Simulation summary

* substitutional Mg on the Mo site at the (112)[1-10] symmetric tilt grain boundary of C11b MoSi2, number of solute atoms per unit GB area = 4.89 nm⁻²: DFT-r2SCAN shortest Mg-Si distance 2.76 Å, Bader charge of the Mg solute 1.63 e, expansion normal to the boundary, relative to the clean one 0.51 Å